First-principles data

Q: What does HSE06 give for Zn on In's site next to a vacancy of In in bixbyite In2O3 in Ia-3 (on the In site with 6 O neighbours at a mean 2.18 Å and the In site with 6 O neighbours at a mean 2.19 Å, net spin 0 μB at charge -2 and 1 μB at charge -3, in a metastable form at charge -2) (remark: one charge is never the lowest (negative U); a lower electronic state was found; the pair isn't bound at some charges; one vibration describes it poorly; from an extrapolated curve; such values missed their lab check)?
A: The Huang Rhys factor (charge -3, from the geometry of charge -2) is 120.

Task: estimate the r2SCAN on HSE06 geometries result for a substitutional lithium impurity at the aluminum site adjacent to a substitutional lithium impurity at the aluminum site in w-AlN (charge -1, spin 1/2, about C1 symmetry, nucleus: N with 4 Al at 1.88 to 1.90 Å, 3.48 Å from the atom with the most spin) (remark: the ground state is unsure).
Answer: quadrupole coupling eQVzz/h of ¹⁴N 0.19 MHz and net spin on the atom (in its Voronoi cell) 0.025 electrons

Q: What does harmonic transition-state theory on r2SCAN+rVV10//rev-vdW-DF2 give for the reaction Ir(EtCp)(chd)* → Ir(cyclo[C(CH2CH2)CHCHCHCH])(chd)* + H* on Ir(100) (chd: 1,3-cyclohexadiene) (remark: the same calculation in rev-vdW-DF2 missed its lab check on barriers)?
A: The log10 of the reaction probability per collision from the gas (300 °C) is 0.0.

Task: estimate the r2SCAN on HSE06 geometries result for a substitutional nitrogen impurity at the oxygen site adjacent to a vacancy on the oxygen sublattice in periclase (MgO) (charge +2, spin 1/2, about C2 symmetry, nucleus: N with 6 Mg at 2.07 to 2.22 Å, part of the defect and with the most spin) (remark: in a test radical the isotropic part was over 25% off the all-electron value).
Answer: isotropic ¹⁴N hyperfine coupling a 35.2 MHz and axial ¹⁴N hyperfine coupling b (A∥ = a + 2b) 35.4 MHz

Q: What does PBEsol (partly with r2SCAN force constants) + T-matrix and Boltzmann transport give for a substitutional tungsten impurity at the indium site in hexagonal InN (+3 charge state, 1 × 10²⁰ defects per cm³, excluding phonon scattering by free carriers) (remark: the same calculation in r2SCAN missed its lab check on dopants that give free carriers; the defect's scattering is probably a little low; from a small supercell, whose images affect the defect strongly; the host's gap nearly or wholly closes in this functional)?
A: The mean phonon-defect scattering rate (0.5 THz) is 0.031 ns⁻¹, the mean phonon-defect scattering rate (1 THz) is 0.54 ns⁻¹, the mean phonon-defect scattering rate (1.5 THz) is 3.3 ns⁻¹, the mean phonon-defect scattering rate (2 THz) is 13 ns⁻¹, the mean phonon-defect scattering rate (3 THz) is 57 ns⁻¹ and the mean phonon-defect scattering rate (4 THz) is 60 ns⁻¹.

Q: What does HSE06 give for a substitutional tellurium impurity at the oxygen site in monoclinic HfO2 (charge -1, spin 1/2, on the O site with 3 Hf at a mean 2.08 Å, about C1 symmetry, nucleus: Te with 4 Hf at 2.58 to 2.91 Å and 4 O at 2.68 to 2.95 Å, part of the defect, 2.58 Å from the atom with the most spin) (remark: the isotropic part lacks core polarization; in a test radical the isotropic part was over 25% off the all-electron value)?
A: The principal ¹²⁵Te hyperfine value (smallest in size) is 79.3 MHz, the principal ¹²⁵Te hyperfine value (middle in size) is 81.2 MHz and the principal ¹²⁵Te hyperfine value (largest in size) is 95.0 MHz.

Q: What does HSE06 ΔSCF on r2SCAN+rVV10 geometries give for a Mo atom (in F6Mo; bonded to 6 F, and to O of the surface) of reacted MoF6 (turned into F6MoO (with O from the slab, on Zn)) on wurtzite ZnO(10-10) hydroxylated to 3.0 terminal and 3.0 bridging OH plus 3.0 adsorbed H2O per nm² (surface coverage 0.75 nm⁻²) (remark: its lab check passed, but had no case like this; its calibration, in a metal, may not carry over; other products may be lower; less sure, as electrons probably drifted into a level that the hole pulls down; functionals disagree widely; less sure for a transition metal in a compound)?
A: The core-level Mo 3d5/2 binding energy (from the vacuum level of the adsorbate-free surface, calibrated to one measured line) is 239.65 eV.

Task: estimate the HSE06-D3(BJ)//r2SCAN+rVV10 result for the etch step (*As)2(*AsH)GaCl → the surface without it + GaCl(g) (GaCl leaving; once the site has reacted with 1 HCl) on clean (110) facet of GaAs (periodic slab with a lateral area of 1.35 nm²) (remark: not checked against measurements; it's only for a move to another site).
Answer: reaction energy (to the adsorbed products, before desorption) 1.82 eV

Task: estimate the r2SCAN ΔSCF on r2SCAN+rVV10 geometries result for a C atom (bonded to H, N and 2 C; one of 4 alike) of intact adsorbed bis(N,N'-diisopropylacetamidinato)magnesium on α-cristobalite SiO2(101) with 4.9 single silanols per nm² (coverage 0.61 per nm²) (remark: its lab check passed, but had no case like this; at best metastable, as a reacted form is lower).
Answer: core-level C 1s binding energy (from the vacuum level of the adsorbate-free surface, calibrated to one measured line) 290.95 eV

Q: What does TASK on r2SCAN+rVV10 geometries give for a shorted capacitor of tetragonal (P4mm) PbTiO3 (001) between Ru(0001) electrodes (11 cation planes thick, ending in TiO2, hcp Ru strained to fit the film, abrupt single-domain model) (remark: the same calculation in HSE06 missed its lab check; a band edge is near the Fermi level in r2SCAN+rVV10, so carriers may spill into the film; electrons in the film probably pin an interface's barrier)?
A: The electron barrier (interface that the polarization points away from) is 0.36 eV, the electron barrier (interface that the polarization points toward) is 0.11 eV, the hole barrier (interface that the polarization points away from) is 2.19 eV and the hole barrier (interface that the polarization points toward) is 2.44 eV.

Task: estimate the ωB97M-V/SMD//B3LYP-D4 result for aqueous-phase rupture of the Si–O linkage by the OH⁻ ion in a silylated oxide or low-permittivity film modeled as the cluster SiH(CH3)2-OSiH3 (3 additional explicit H₂O, etchant at 1 mol L⁻¹, associative reaction path) (remark: this method missed its lab check).
Answer: Gibbs energy barrier at 25 °C (largest rise from the reactants or any minimum reached first) 55.8 kJ/mol, log10 of the Eyring rate per bond in s⁻¹ (25 °C, 1 mol/L of etchant) 3.0 and log10 of the second-order Eyring rate constant per bond in L mol⁻¹ s⁻¹ (25 °C, dilute limit) 3.0

Q: What does r2SCAN+rVV10 give for a cluster of 5 Ta atoms on a WS2 monolayer (best structure from the search, no reaction with the substrate) (remark: this method missed its lab check; the intact adatom is only metastable)?
A: The binding energy per atom against isolated adatoms (positive if bound) is 2.91 eV.

Q: What does r2SCAN+rVV10 give for the reaction Mg-O + NH3 → Mg-NH2 + H-O of one molecule with one Mg-O bond in amorphous phase of MgSiO3 (one representative site: d(Mg–O) = 2.19 Å, attacked Mg neighbors 6 O, leaving O neighbors 1 Si + 3 Mg, ∠Mg–O–X = 90°, 90°, 99° from this bond) (remark: a learned potential made the glass; other bonds change too)?
A: The zero-point correction to the energy of the molecule beside the bond before it reacts (relative to the free gas and the empty glass) is 0.13 eV and the zero-point correction to the reaction energy (from the free gas and the empty glass) is 0.10 eV.

Q: What does RPBE//r2SCAN+rVV10 give for the etch step *PH2 + *PH → *P + PH3(g) (PH3 forming from PH2 and a neighbouring PH; once the site has reacted with 3 HBr) on clean InP(110) slab (lateral cell area of 1.47 nm²) (remark: not checked against measurements; a higher saddle may lie on the way; the initial surface may have a lower form; the reference surface relaxed to a lower form; the saddle covers only a later part of the step; the saddle covers only part of the step)?
A: The reverse barrier (from the adsorbed products) is 0.26 eV.

Q: What does DD-PBE0 on HSE06 geometries give for Sr on Zr's site next to a vacancy of O in monoclinic ZrO2 in P21/c (charge +1, spin 1/2, on the O site with 3 Zr at a mean 2.09 Å, about C1 symmetry, nucleus: Zr with 7 O at 2.03 to 2.26 Å, 2.17 Å from the atom with the most spin) (remark: this charge is never the stable one; the isotropic part lacks core polarization)?
A: The axial ⁹¹Zr hyperfine coupling b (A∥ = a + 2b) is -2.59 MHz.

Task: estimate the RPBE on rescaled PBEsol geometries result for a large monolayer island on the (0001) surface of Ti in P63/mmc (unreconstructed, Wulff shape at 0 K from the close-packed steps (A and B in turn) and the open step along [1-100]) (remark: the same calculation in r2SCAN+rVV10 missed its lab check).
Answer: ratio of the island's greatest width to its least 1.15, share of the island's perimeter (taken by the close-packed steps (A and B in turn)) 100 % and share of the island's perimeter (taken by the open step along [1-100]) 0.0 %

Q: What does r2SCAN give for O interstitial at the Si core of the vacancy-type Frank partial in SiC in P63mc (polytype 4H, Burgers vector b = 1/4[0001], line sense ⟨11-20⟩, fault lying in (0001), best core structure located, defects 12.3 Å apart along the core)?
A: The distance from O to its nearest atom (at the core, charge 0) is 1.64 Å, the Löwdin charge of O (at the core, charge 0) is -0.80 e, the distance of its best site from the core's centre (charge 0) is 1.1 Å and the excess Voronoi volume of its best site in the clean core (charge 0) is 8.8 %.

Task: estimate the RPBE//rev-vdW-DF2 result for the reaction Ru(dmpd)2* → Ru(CH3C(CH)CHC(CH2)CH3)(dmpd)* + H* on Ru(0001) precovered with 5.0 H per nm² (1.59 nm² cell, dmpd: 2,4-dimethylpentadienyl) (remark: the search may have missed a lower arrangement of the layer).
Answer: energy of the transition state less that on the clean surface, both relative to the gas 0.18 eV

Task: estimate the HSE06 on r2SCAN+rVV10 geometries result for a 4-layer stack of GaS in AbbA BccB AbbA BaaB stacking (sites lettered from the bottom, anions in capitals) (remark: not checked against measurements).
Answer: share of the conduction band minimum on layer 1 from the bottom 2 %, share of the conduction band minimum on layer 2 from the bottom 28 %, share of the conduction band minimum on layer 3 from the bottom 47 % and share of the conduction band minimum on layer 4 from the bottom 23 %

Q: What does r2SCAN give for rutile GeO2:Ta (P42/mnm) with Ta_Ge on 2.08% of Ge sites, 7.5×10²⁰ cm⁻³ (neutral dopants in a periodic supercell, undoped r2SCAN lattice parameters, without SOC) (remark: not checked against measurements; dopant states pin the Fermi level, so the carrier count is an estimate)?
A: The shift of the valence band edge on doping (aligned at the host's cores) is -0.017 eV, the spectral weight kept by the valence band edge is 99 %, the share of the valence band edge on Ta is 0.0 %, the spin splitting of the valence band edge (minority minus majority) is 0.000 eV, the shift of the conduction band edge on doping (aligned at the host's cores) is 0.088 eV and the spectral weight kept by the conduction band edge is 97 %.

Task: estimate the HSE06 result for interstitial zinc in zincblende GaP (at the energy minimum of the migration path) (remark: a rival form or path lies close; not checked against measurements).
Answer: relaxation volume (charge 0) 17.3 Å³

Task: estimate the PBE0-D3(BJ)/SMD//B3LYP-D4 with no outer waters and a literature proton hydration energy result for the H⁺-consuming complexation of aqueous [Sn(SO4)(OH)2(H2O)3] by HSO4⁻ yielding [Sn(HSO4)(SO4)(OH)(H2O)3] and H2O (ligand, in any protonation state: sulfate) (remark: not checked against measurements, and ωB97M-V/SMD's mean absolute error on binding constants is 9.3 log units).
Answer: log10 of the equilibrium constant at 25 °C -1.6

Q: What does ωB97M-V//ωB97X-D3(BJ) give for gaseous Mo(CO)5(SMe2)⁻ (in loosely held pieces, anion of: pentacarbonyl(dimethyl sulfide)molybdenum)?
A: The ground-state spin multiplicity is 2.

Q: What does r2SCAN give for S-doped InSb (F-43m, 2.3×10²⁰ cm⁻³, 1.56% of Sb sites substituted) (neutral dopants in a periodic supercell, lattice constants fixed at the undoped r2SCAN+rVV10 values, without SOC) (remark: not checked against measurements)?
A: The shift on doping of the lowest level into which the conduction band edge splits is -0.133 eV, the spectral weight of the lowest level into which the conduction band edge splits is 87 %, the shift on doping of the second-lowest level into which the conduction band edge splits is 0.473 eV and the spectral weight of the second-lowest level into which the conduction band edge splits is 10 %.